Relaxed structures from a DFT study of an O vacancy near the interface of SiO2 on relaxed Si0.5Ge0.5(001)

They can include metastable forms and reference structures, such as a clean host or a free molecule. Learned potentials proposed many of the starting structures, and made any amorphous part.

A periodic cell (Ge47H4O71Si89), relaxed in r2SCAN:
211
Lattice="11.1006 0 0 0 11.1006 0 0.0499 0.6202 30.3851" pbc="T T T"
H 2.728 8.375 0.004
O 10.473 5.56 0.157
O 10.926 0.409 0.318
O 3.532 11.037 0.385
Ge 6.651 1.19 0.536
Ge 1.703 7.371 0.523
O 5.334 9.23 0.469
Si 4.701 4.811 0.683
Si 6.604 6.345 0.739
Si 0.932 1.533 0.76
Si 9.905 10.316 0.793
Si 9.503 4.48 0.884
Si 5.842 8.328 1.743
Si 2.703 0.378 1.768
Ge 5.626 2.963 1.916
Si 2.86 5.759 1.886
Ge 0.091 8.609 1.927
Si 8.227 0.183 2.066
Ge 10.949 3.063 2.108
Si 8.185 5.676 2.315
Ge 4.12 1.609 3.277
Si 1.45 4.4 3.305
Ge 4.237 7.191 3.253
Si 6.981 9.759 3.323
Si 1.534 9.941 3.281
Ge 9.73 7.197 3.35
Ge 9.599 1.588 3.473
Si 6.937 4.191 3.552
Ge 5.525 0.1 4.649
Ge 0.045 0.144 4.706
Si 2.783 3.006 4.707
Ge 0.035 5.737 4.723
Si 2.851 8.559 4.693
Ge 5.516 5.69 4.758
Si 8.375 8.536 4.781
Si 8.324 2.938 4.933
Ge 1.44 1.576 6.108
Ge 1.466 7.142 6.102
Ge 7.002 7.088 6.126
Si 4.162 9.891 6.125
Si 9.738 9.894 6.145
Ge 6.933 1.471 6.165
Si 4.116 4.338 6.152
Si 9.741 4.36 6.166
Ge 0.046 2.979 7.531
Ge 5.548 2.955 7.525
Si 2.771 5.701 7.526
Si 8.354 5.693 7.538
Ge 0.046 8.529 7.532
Ge 5.587 8.531 7.505
Si 2.797 11.247 7.508
Si 8.352 11.215 7.538
Ge 4.145 1.544 8.93
Ge 9.721 1.545 8.907
Si 1.439 4.331 8.931
Si 6.995 4.311 8.91
Ge 4.165 7.105 8.893
Ge 9.713 7.103 8.925
Si 1.458 9.887 8.927
Si 6.994 9.869 8.924
Si 2.802 2.97 10.313
Si 8.37 2.954 10.293
Ge 5.572 5.68 10.288
Ge 11.113 5.663 10.317
Si 2.817 8.503 10.305
Si 8.333 8.51 10.303
Ge 0.042 11.242 10.322
Ge 5.59 11.239 10.318
Ge 1.464 1.57 11.735
Ge 7.023 1.569 11.712
Si 4.162 4.329 11.691
Si 9.712 4.289 11.713
Ge 1.455 7.061 11.692
Ge 6.978 7.092 11.703
Si 4.188 9.856 11.693
Si 9.703 9.86 11.667
Ge 11.088 8.46 13.022
Ge 5.615 3.033 13.081
Si 2.791 5.632 13.116
Si 8.34 5.659 13.064
Ge 5.552 8.483 13.125
Si 2.852 11.221 13.073
Si 8.387 11.226 13.079
Ge 0.045 2.983 13.15
Si 1.406 9.829 14.334
Ge 4.274 1.552 14.437
Si 7.056 9.824 14.44
Ge 9.725 1.543 14.509
Si 6.959 4.433 14.532
Ge 9.741 6.982 14.46
Ge 4.087 7.064 14.527
Si 1.466 4.307 14.602
Si 8.341 3.021 15.819
Si 2.621 8.463 15.825
Si 8.421 8.451 15.807
Ge 0.088 11.168 15.823
Ge 5.73 11.215 15.827
Si 2.835 2.832 15.902
Ge 0.082 5.728 16.037
Ge 5.552 5.814 16.005
Ge 3.77 10.225 16.888
Si 2.023 0.814 16.992
Si 10.227 9.355 17.04
Si 7.154 1.541 17.152
Si 4.233 4.217 17.242
Si 6.984 7.326 17.311
Si 0.864 7.693 17.286
Ge 9.825 4.139 17.36
H 10.799 3.054 17.839
O 8.4 0.9 18.048
O 3.27 5.043 18.341
O 7.704 6.249 18.283
O 6.399 8.481 18.342
Si 5.493 2.575 18.404
H 3.964 9.864 18.354
O 9.79 9.804 18.569
O 1.839 0.709 18.655
O 4.365 1.453 18.825
O 1.072 7.555 18.953
Si 8.826 5.438 19.11
Si 8.924 11.009 19.21
O 0.859 5.053 19.53
Si 2.933 1.476 19.573
Si 2.377 4.53 19.593
O 2.335 2.952 19.654
O 6.131 3.077 19.805
O 9.865 6.518 19.753
Si 6.565 9.13 19.821
O 7.586 10.378 19.875
Si 0.368 6.529 20.036
O 9.884 0.693 20.268
O 8.087 4.717 20.364
O 5.119 9.65 20.369
Si 6.632 4.199 20.83
O 5.532 5.386 20.836
O 7.101 8.014 20.886
O 2.942 5.041 21.01
O 3.158 0.955 21.068
O 3.896 7.44 21.053
Si 4.18 5.92 21.521
Si 4.324 8.908 21.578
Si 10.393 0.497 21.798
O 3.003 9.684 22.067
O 0.879 11.335 22.051
O 6.742 3.486 22.253
O 9.596 10.313 22.322
Si 2.482 11.212 22.256
Si 0.458 6.689 22.482
Si 6.843 7.948 22.488
O 9.923 1.764 22.681
O 10.553 7.939 22.67
O 5.418 8.696 22.778
O 6.815 6.413 22.976
O 4.171 5.812 23.135
O 10.812 5.404 23.173
O 8.005 8.634 23.341
Si 9.555 9.032 23.273
O 1.818 6.909 23.377
O 3.017 0.62 23.693
Si 6.486 3.034 23.769
O 5.123 2.194 23.915
O 7.685 2.037 24.171
Si 9.295 2.014 24.154
Si 3.075 6.319 24.225
Si 7.051 5.895 24.5
O 9.824 3.447 24.634
Si 10.043 5.034 24.554
Si 3.981 1.405 24.736
O 6.462 4.392 24.665
O 8.651 5.843 24.696
O 10.007 9.343 24.771
O 2.694 5.057 25.148
O 9.727 0.854 25.181
O 3.753 7.44 25.186
O 3.064 2.497 25.482
O 6.347 6.96 25.507
Si 10.235 10.557 25.78
O 10.904 5.413 25.866
O 4.65 11.547 25.866
O 0.728 10.643 26.039
Si 3.128 3.927 26.211
Si 5.009 7.578 26.218
O 5.129 9.123 26.693
O 4.572 4.184 26.89
Si 4.476 10.544 27.137
O 9.49 10.188 27.175
Si 10.612 5.202 27.438
O 2.898 10.395 27.444
O 2.123 3.923 27.452
Si 1.413 10.982 27.463
O 4.791 6.7 27.564
O 1.272 1.465 27.673
O 9.106 5.696 27.795
O 10.762 3.645 27.926
Si 5.111 5.181 28.043
Si 1.109 2.959 28.23
O 6.688 4.838 28.166
O 0.596 6.129 28.213
O 5.098 11.114 28.54
Si 10.13 9.73 28.588
O 0.581 10.231 28.63
O 10.198 8.145 28.829
Si 7.956 5.496 28.912
Si 0.182 7.095 29.448
O 4.42 4.994 29.499
O 7.418 6.872 29.627
H 7.439 2.333 29.697
O 1.47 2.943 29.799
O 9.276 10.393 29.785
O 8.563 4.516 30.077
Si 5.066 11.289 30.177

A periodic cell (Ge47H4O71Si89, charge +2), relaxed in HSE06:
211
Lattice="11.1006 0 0 0 11.1006 0 0.0499 0.6202 30.3851" pbc="T T T"
H 2.735 8.335 0.007
O 10.51 5.472 0.227
O 10.958 0.384 0.318
O 5.365 9.196 0.443
Ge 6.63 1.181 0.538
O 3.529 10.969 0.466
Ge 1.72 7.349 0.575
Si 9.913 10.299 0.747
Si 0.955 1.484 0.831
Si 4.695 4.811 0.774
Si 6.605 6.323 0.815
Si 9.52 4.439 0.99
Si 2.706 0.338 1.839
Si 5.838 8.326 1.753
Ge 5.626 2.943 1.947
Si 2.857 5.752 1.95
Ge 0.08 8.603 1.928
Si 8.23 0.165 2.031
Ge 10.971 3.023 2.17
Si 8.195 5.672 2.374
Ge 4.115 1.61 3.311
Si 1.448 4.392 3.347
Ge 4.231 7.209 3.272
Si 6.98 9.764 3.314
Si 1.514 9.924 3.308
Ge 9.729 7.211 3.374
Ge 9.578 1.556 3.481
Si 6.929 4.179 3.576
Ge 5.528 0.1 4.649
Ge 0.031 0.138 4.715
Si 2.783 3.012 4.734
Ge 0.026 5.742 4.737
Si 2.842 8.562 4.706
Ge 5.511 5.699 4.756
Si 8.365 8.553 4.784
Si 8.318 2.927 4.937
Ge 1.421 1.586 6.106
Ge 6.988 7.102 6.116
Ge 1.458 7.156 6.101
Si 4.148 9.908 6.12
Si 9.722 9.91 6.146
Ge 6.92 1.476 6.164
Si 4.108 4.362 6.153
Si 9.72 4.367 6.159
Si 2.78 0.165 7.495
Ge 0.03 2.998 7.518
Ge 5.542 2.978 7.505
Si 2.762 5.727 7.514
Si 8.335 5.706 7.521
Ge 5.572 8.548 7.488
Ge 0.036 8.55 7.514
Si 8.342 11.234 7.53
Ge 4.125 1.58 8.895
Ge 9.7 1.573 8.891
Si 6.974 4.335 8.894
Si 1.417 4.373 8.896
Ge 4.144 7.138 8.88
Ge 9.695 7.129 8.883
Si 1.436 9.915 8.909
Si 6.977 9.894 8.894
Si 2.779 3.021 10.253
Si 8.353 2.99 10.27
Ge 5.545 5.706 10.265
Ge 11.093 5.709 10.275
Si 2.794 8.543 10.281
Si 8.322 8.535 10.252
Ge 0.018 11.271 10.302
Ge 5.576 11.279 10.267
Ge 6.972 7.128 11.644
Si 4.168 9.914 11.635
Si 9.662 9.884 11.63
Ge 1.446 1.64 11.665
Ge 6.994 1.606 11.671
Si 9.698 4.343 11.665
Si 4.11 4.365 11.654
Ge 1.417 7.11 11.661
Ge 5.572 3.072 13.021
Si 8.319 5.693 13.013
Ge 5.549 8.536 13.03
Ge 11.065 8.523 13.003
Si 8.345 11.25 13.027
Si 2.851 11.323 12.982
Ge 0.028 3.044 13.088
Si 2.734 5.674 13.076
Si 1.388 9.987 14.221
Ge 4.246 1.612 14.407
Ge 9.705 1.585 14.399
Si 6.899 4.489 14.449
Ge 4.098 7.11 14.394
Ge 9.648 7.074 14.429
Si 6.995 9.872 14.393
Si 1.438 4.332 14.582
Si 2.688 8.616 15.58
Si 8.22 2.972 15.655
Si 8.345 8.532 15.787
Ge 5.662 11.239 15.8
Ge 0.111 11.322 15.761
Si 2.845 2.918 15.884
Ge 5.522 5.893 15.918
Ge 11.049 5.713 15.983
Si 0.892 7.954 16.89
Si 10.182 9.511 16.888
Ge 3.683 10.309 16.913
Si 2.01 0.974 17.023
Si 7.132 1.525 17.105
Si 4.287 4.284 17.2
Ge 9.596 3.99 17.288
Si 6.905 7.383 17.275
H 10.651 2.986 17.767
O 8.376 0.913 18.019
O 7.553 6.212 18.194
Si 5.539 2.633 18.351
O 3.426 5.129 18.36
O 6.359 8.492 18.37
H 3.871 9.838 18.353
Si 0.2 6.183 18.502
O 1.129 7.507 18.503
O 9.851 9.869 18.463
O 1.836 1.05 18.685
O 4.414 1.525 18.807
Si 8.659 5.391 19.007
O 0.921 4.897 19.122
Si 8.953 11.019 19.154
O 9.917 6.407 19.306
Si 3.027 1.622 19.627
Si 2.456 4.664 19.559
O 6.242 3.16 19.713
Si 6.583 9.148 19.835
O 2.673 3.147 19.949
O 7.668 10.334 19.851
O 9.899 0.695 20.232
O 7.996 4.917 20.409
O 5.187 9.757 20.414
Si 6.574 4.246 20.834
O 5.337 5.287 20.892
O 2.67 5.48 20.934
O 7.087 8.022 20.913
O 3.248 0.948 21.058
O 4.043 7.567 21.143
Si 4.067 6.023 21.536
Si 4.416 9.042 21.651
Si 10.443 11.526 21.732
O 0.936 11.464 21.996
O 3.059 9.75 22.135
O 9.9 10.058 22.108
O 6.733 3.487 22.23
Si 2.522 11.28 22.261
Si 6.872 7.998 22.52
O 10.547 7.623 22.641
O 9.784 1.529 22.705
O 5.521 8.847 22.847
O 6.791 6.476 23.049
O 4.022 5.815 23.138
Si 9.677 8.926 23.183
Si 0.398 6.586 23.303
O 8.12 8.636 23.303
O 10.932 5.142 23.473
O 2.974 0.678 23.722
Si 6.417 3.038 23.739
O 1.81 6.985 23.808
O 5.071 2.186 23.874
Si 9.178 1.785 24.178
O 7.604 2.053 24.184
Si 3.194 6.282 24.43
Si 7.044 5.851 24.529
O 6.329 4.402 24.627
O 10.26 9.174 24.647
O 8.636 5.566 24.66
Si 3.988 1.389 24.766
O 9.872 3.122 24.759
Si 9.982 4.701 24.771
O 9.453 0.525 25.123
O 2.756 5.023 25.289
O 3.944 7.39 25.292
O 3.122 2.467 25.58
O 6.504 6.934 25.607
Si 10.236 10.371 25.744
O 4.691 11.499 25.842
O 10.826 5.205 26.022
O 0.679 10.725 26.004
Si 3.165 3.867 26.349
Si 5.182 7.566 26.347
O 5.237 9.122 26.765
O 4.591 4.161 27.019
O 9.52 9.875 27.099
Si 4.492 10.525 27.141
O 2.897 10.321 27.317
Si 1.422 10.931 27.432
O 2.107 3.862 27.528
Si 10.602 5.077 27.627
O 4.937 6.679 27.663
O 1.332 1.392 27.761
O 9.098 5.584 27.92
O 10.781 3.532 28.107
Si 5.148 5.149 28.17
Si 1.151 2.87 28.347
O 6.699 4.729 28.305
O 0.597 6.061 28.284
O 0.6 10.104 28.543
Si 10.151 9.607 28.573
O 5.015 11.127 28.559
O 10.196 8.054 28.936
Si 7.952 5.415 29.048
Si 0.206 7.025 29.536
O 4.399 5.016 29.587
H 7.386 2.32 29.676
O 7.411 6.809 29.702
O 9.325 10.398 29.704
O 1.569 2.878 29.89
O 8.563 4.454 30.211
Si 5.044 11.266 30.207

A periodic cell (Ge47H4O71Si89, charge +1, net moment 1 μB), relaxed in HSE06:
211
Lattice="11.1006 0 0 0 11.1006 0 0.0499 0.6202 30.3851" pbc="T T T"
H 2.747 8.342 0.021
O 10.523 5.49 0.243
O 10.961 0.389 0.343
Ge 6.642 1.179 0.537
O 5.369 9.205 0.455
O 3.542 10.981 0.465
Ge 1.722 7.349 0.559
Si 0.962 1.497 0.823
Si 4.703 4.809 0.762
Si 6.609 6.326 0.806
Si 9.921 10.302 0.771
Si 9.52 4.45 0.973
Si 2.715 0.349 1.831
Si 5.846 8.327 1.754
Ge 5.638 2.945 1.943
Si 2.862 5.755 1.939
Ge 0.096 8.602 1.931
Si 8.235 0.17 2.045
Ge 10.97 3.032 2.161
Si 8.2 5.676 2.37
Ge 4.127 1.614 3.308
Si 1.455 4.396 3.34
Ge 4.237 7.208 3.268
Si 6.987 9.764 3.32
Si 1.528 9.928 3.305
Ge 9.739 7.212 3.372
Ge 9.587 1.565 3.483
Si 6.939 4.182 3.574
Ge 0.041 0.14 4.712
Ge 5.535 0.102 4.652
Si 2.79 3.014 4.729
Ge 0.035 5.743 4.735
Si 2.852 8.564 4.705
Ge 5.518 5.699 4.753
Si 8.375 8.552 4.786
Si 8.327 2.932 4.939
Ge 1.433 1.584 6.105
Ge 6.998 7.098 6.116
Ge 1.468 7.156 6.1
Si 4.158 9.906 6.122
Si 9.733 9.911 6.146
Ge 6.93 1.477 6.165
Si 4.117 4.361 6.152
Si 9.731 4.368 6.161
Si 2.791 0.162 7.496
Ge 0.041 2.996 7.518
Ge 5.551 2.977 7.507
Si 2.773 5.726 7.514
Si 8.345 5.704 7.523
Ge 0.046 8.55 7.516
Ge 5.583 8.546 7.489
Si 8.353 11.233 7.531
Ge 4.136 1.575 8.897
Ge 9.712 1.57 8.894
Si 6.986 4.332 8.897
Si 1.43 4.368 8.896
Ge 4.157 7.133 8.881
Ge 9.706 7.127 8.885
Si 1.449 9.912 8.912
Si 6.989 9.89 8.895
Si 2.792 3.015 10.256
Si 8.364 2.985 10.273
Ge 5.559 5.704 10.27
Ge 11.104 5.703 10.274
Si 2.805 8.537 10.283
Si 8.333 8.533 10.255
Ge 0.033 11.269 10.305
Ge 5.589 11.273 10.269
Si 4.181 9.907 11.636
Si 9.678 9.88 11.63
Ge 1.458 1.638 11.673
Ge 7.007 1.598 11.675
Si 9.71 4.339 11.668
Si 4.129 4.355 11.656
Ge 1.43 7.099 11.662
Ge 6.986 7.124 11.652
Ge 5.588 3.064 13.028
Si 8.336 5.689 13.021
Ge 5.56 8.532 13.038
Ge 11.074 8.51 12.999
Si 8.363 11.243 13.031
Si 2.865 11.316 12.984
Ge 0.038 3.044 13.096
Si 2.747 5.658 13.074
Si 1.399 9.972 14.211
Ge 4.262 1.601 14.412
Ge 9.714 1.584 14.408
Ge 4.109 7.091 14.391
Ge 9.672 7.063 14.44
Si 7.015 9.865 14.399
Si 6.923 4.476 14.457
Si 1.451 4.328 14.593
Si 2.698 8.599 15.569
Si 8.25 2.977 15.685
Ge 0.117 11.301 15.749
Si 8.352 8.513 15.793
Ge 5.697 11.245 15.805
Si 2.846 2.89 15.888
Ge 5.53 5.868 15.914
Ge 11.078 5.721 16.005
Si 0.896 7.964 16.89
Si 10.177 9.512 16.896
Ge 3.724 10.28 16.884
Si 2.03 0.915 17.006
Si 7.154 1.534 17.138
Si 4.287 4.26 17.192
Ge 9.65 4.005 17.301
Si 6.909 7.355 17.279
H 10.707 2.995 17.763
O 8.401 0.928 18.044
O 7.553 6.164 18.174
O 3.417 5.127 18.322
H 3.902 9.807 18.322
Si 5.533 2.624 18.372
O 6.366 8.461 18.366
O 1.139 7.586 18.521
O 9.856 9.881 18.465
Si 0.218 6.266 18.58
O 1.864 0.894 18.665
O 4.423 1.49 18.802
Si 8.678 5.389 19.01
O 0.932 4.977 19.164
Si 8.955 11.017 19.187
O 9.893 6.465 19.291
Si 2.47 4.637 19.535
Si 3.015 1.562 19.598
O 6.19 3.196 19.73
O 2.561 3.079 19.751
Si 6.572 9.127 19.837
O 7.644 10.326 19.823
O 9.876 0.678 20.282
O 8.032 4.877 20.396
O 5.161 9.724 20.382
Si 6.593 4.26 20.858
O 2.797 5.306 20.942
O 5.423 5.364 20.933
O 7.081 8.019 20.916
O 3.242 0.991 21.067
O 3.965 7.544 21.081
Si 4.094 6.02 21.561
Si 4.368 9.005 21.612
Si 10.429 11.51 21.793
O 0.935 11.493 21.996
O 3.03 9.758 22.076
O 6.74 3.469 22.231
O 9.922 10.042 22.163
Si 2.513 11.286 22.256
Si 6.86 8.015 22.533
O 10.393 7.566 22.725
O 9.788 1.527 22.759
Si 0.464 6.454 22.8
O 5.458 8.802 22.812
O 6.827 6.491 23.053
O 4.025 5.887 23.159
Si 9.645 8.884 23.23
O 8.045 8.748 23.31
O 10.865 5.11 23.387
O 2.991 0.655 23.717
Si 6.42 3.038 23.751
O 1.683 6.918 23.795
O 5.056 2.21 23.887
Si 9.171 1.837 24.222
O 7.578 2.018 24.184
Si 3.062 6.318 24.396
Si 7.048 5.871 24.542
O 6.353 4.407 24.62
Si 10.002 4.793 24.711
O 8.628 5.646 24.743
O 10.159 9.226 24.701
Si 3.984 1.387 24.768
O 9.784 3.207 24.78
O 9.468 0.622 25.22
O 2.785 5.003 25.264
O 3.822 7.413 25.304
O 3.101 2.439 25.596
O 6.413 6.936 25.59
Si 10.2 10.412 25.774
O 4.687 11.493 25.843
O 10.851 5.214 26.004
O 0.661 10.715 26.034
Si 3.16 3.864 26.326
Si 5.083 7.553 26.319
O 5.18 9.103 26.776
O 4.588 4.118 27.028
O 9.492 9.933 27.149
Si 4.475 10.522 27.139
O 2.883 10.358 27.358
Si 1.399 10.945 27.45
O 2.109 3.871 27.523
Si 10.605 5.098 27.583
O 4.869 6.661 27.648
O 1.293 1.406 27.778
O 9.107 5.617 27.917
O 10.774 3.565 28.119
Si 5.131 5.141 28.148
Si 1.14 2.895 28.336
O 6.693 4.76 28.294
O 0.593 6.075 28.281
Si 10.141 9.628 28.595
O 0.59 10.124 28.582
O 5.028 11.121 28.558
Si 7.954 5.439 29.024
O 10.186 8.073 28.959
Si 0.197 7.032 29.523
O 4.408 5.002 29.587
H 7.413 2.332 29.691
O 7.415 6.829 29.701
O 9.314 10.397 29.748
O 1.565 2.894 29.886
O 8.557 4.478 30.2
Si 5.053 11.267 30.195

A periodic cell (Ge47H4O71Si89), relaxed in HSE06:
211
Lattice="11.1006 0 0 0 11.1006 0 0.0499 0.6202 30.3851" pbc="T T T"
H 2.715 8.355 0.005
O 10.432 5.583 0.169
O 10.914 0.394 0.341
O 3.531 11.016 0.408
Ge 6.642 1.179 0.538
Ge 1.687 7.357 0.531
O 5.334 9.217 0.472
Si 4.692 4.813 0.705
Si 0.923 1.518 0.756
Si 6.596 6.336 0.764
Si 9.897 10.299 0.803
Si 9.489 4.483 0.898
Si 2.692 0.371 1.776
Si 5.834 8.323 1.752
Ge 5.619 2.954 1.92
Si 2.85 5.755 1.901
Ge 0.083 8.597 1.939
Si 8.217 0.173 2.068
Ge 10.95 3.063 2.104
Si 8.175 5.668 2.337
Ge 4.108 1.608 3.283
Si 1.444 4.395 3.315
Ge 4.225 7.193 3.26
Si 6.972 9.753 3.328
Si 1.525 9.938 3.287
Ge 9.719 7.194 3.363
Ge 9.59 1.587 3.468
Si 6.924 4.18 3.561
Ge 5.515 0.095 4.649
Ge 0.034 0.142 4.705
Si 2.775 3.004 4.715
Ge 0.025 5.731 4.729
Si 2.842 8.56 4.699
Ge 5.505 5.687 4.759
Si 8.364 8.535 4.789
Si 8.317 2.932 4.936
Ge 1.431 1.572 6.111
Ge 1.458 7.14 6.105
Ge 6.992 7.082 6.128
Si 4.152 9.891 6.128
Si 9.728 9.895 6.147
Ge 6.924 1.465 6.165
Si 4.106 4.338 6.155
Si 9.73 4.356 6.169
Ge 0.037 2.977 7.531
Ge 5.54 2.954 7.523
Si 2.762 5.699 7.529
Si 8.346 5.689 7.539
Ge 0.036 8.529 7.532
Ge 5.578 8.529 7.504
Si 2.788 11.245 7.509
Si 8.344 11.212 7.54
Ge 4.135 1.545 8.929
Ge 9.712 1.544 8.907
Si 1.431 4.329 8.931
Si 6.988 4.309 8.909
Ge 4.155 7.105 8.893
Ge 9.703 7.102 8.924
Si 1.451 9.886 8.926
Si 6.986 9.866 8.922
Si 2.793 2.971 10.312
Si 8.361 2.954 10.29
Ge 5.564 5.68 10.285
Ge 11.105 5.662 10.314
Si 2.808 8.504 10.303
Si 8.323 8.509 10.302
Ge 0.035 11.241 10.32
Ge 5.582 11.238 10.314
Ge 1.457 1.569 11.734
Ge 7.014 1.568 11.708
Si 4.153 4.33 11.688
Si 9.701 4.29 11.708
Ge 1.448 7.061 11.689
Ge 6.968 7.091 11.702
Si 4.178 9.856 11.688
Si 9.694 9.86 11.662
Ge 11.078 8.461 13.017
Ge 0.035 2.986 13.144
Ge 5.607 3.034 13.074
Si 2.785 5.633 13.111
Si 8.331 5.657 13.059
Ge 5.54 8.484 13.122
Si 2.847 11.219 13.069
Si 8.379 11.225 13.071
Si 1.401 9.829 14.327
Ge 4.267 1.552 14.431
Si 7.05 9.826 14.431
Ge 9.714 1.543 14.5
Si 6.952 4.43 14.526
Ge 9.731 6.984 14.453
Ge 4.074 7.067 14.527
Si 1.457 4.312 14.592
Si 8.332 3.018 15.813
Si 2.604 8.466 15.823
Si 8.411 8.455 15.797
Ge 0.085 11.172 15.805
Ge 5.724 11.217 15.818
Si 2.827 2.837 15.886
Ge 0.071 5.73 16.024
Ge 5.546 5.813 15.997
Ge 3.758 10.233 16.879
Si 2.018 0.827 16.975
Si 10.221 9.362 17.022
Si 7.144 1.544 17.151
Si 4.221 4.215 17.229
Ge 9.827 4.131 17.347
Si 6.983 7.322 17.302
Si 0.844 7.692 17.28
H 10.802 3.043 17.821
O 8.376 0.912 18.065
O 3.261 5.037 18.328
O 7.722 6.244 18.254
O 6.397 8.464 18.341
H 3.953 9.87 18.346
Si 5.473 2.574 18.389
O 9.787 9.824 18.544
O 1.821 0.741 18.635
O 4.345 1.449 18.792
O 1.038 7.545 18.945
Si 8.819 5.42 19.098
Si 8.918 11.01 19.207
O 0.855 5.047 19.521
Si 2.924 1.482 19.558
Si 2.375 4.538 19.587
O 2.352 2.963 19.674
O 6.089 3.068 19.799
O 9.851 6.485 19.769
Si 6.565 9.117 19.816
O 7.592 10.356 19.867
Si 0.354 6.514 20.035
O 9.876 0.683 20.273
O 8.06 4.69 20.329
O 5.123 9.645 20.357
Si 6.613 4.179 20.82
O 5.521 5.369 20.853
O 7.092 8.005 20.885
O 3.157 0.945 21.045
O 2.929 5.076 20.994
O 3.919 7.447 21.073
Si 4.176 5.923 21.529
Si 4.338 8.92 21.581
Si 10.401 0.496 21.797
O 0.887 11.337 22.036
O 3.019 9.694 22.068
O 6.744 3.461 22.237
Si 2.487 11.217 22.245
O 9.612 10.319 22.338
Si 0.452 6.688 22.486
Si 6.844 7.955 22.486
O 9.941 1.763 22.681
O 10.573 7.954 22.673
O 5.436 8.727 22.777
O 6.796 6.426 22.984
O 4.152 5.799 23.139
O 10.796 5.417 23.186
O 8.019 8.627 23.323
Si 9.564 9.033 23.276
O 1.811 6.898 23.38
O 3.018 0.635 23.679
Si 6.492 3.021 23.756
O 5.149 2.157 23.909
O 7.705 2.05 24.167
Si 9.313 2.013 24.153
Si 3.065 6.312 24.231
Si 7.032 5.885 24.497
O 9.851 3.439 24.634
O 6.439 4.383 24.64
Si 10.033 5.031 24.562
Si 3.99 1.398 24.729
O 8.627 5.812 24.694
O 9.984 9.335 24.783
O 9.73 0.85 25.178
O 2.686 5.057 25.16
O 3.75 7.429 25.189
O 3.095 2.507 25.469
O 6.335 6.942 25.513
Si 10.223 10.551 25.783
O 10.872 5.419 25.882
O 4.635 11.534 25.866
O 0.716 10.618 26.036
Si 3.126 3.925 26.216
Si 5.003 7.571 26.221
O 5.121 9.117 26.689
O 4.556 4.194 26.915
Si 4.464 10.533 27.137
O 9.481 10.197 27.182
O 2.108 3.901 27.443
O 2.886 10.381 27.438
Si 10.59 5.184 27.451
Si 1.403 10.967 27.453
O 1.262 1.45 27.646
O 4.789 6.704 27.572
O 9.087 5.674 27.82
O 10.749 3.624 27.915
Si 5.096 5.19 28.065
Si 1.093 2.937 28.215
O 6.668 4.833 28.197
O 0.574 6.099 28.237
O 5.077 11.099 28.546
Si 10.127 9.728 28.587
O 0.574 10.232 28.628
O 10.202 8.142 28.806
Si 7.94 5.485 28.939
O 4.405 5.018 29.519
Si 0.161 7.086 29.451
H 7.43 2.324 29.697
O 7.406 6.859 29.654
O 1.451 2.907 29.783
O 9.278 10.375 29.793
O 8.549 4.508 30.101
Si 5.056 11.273 30.183
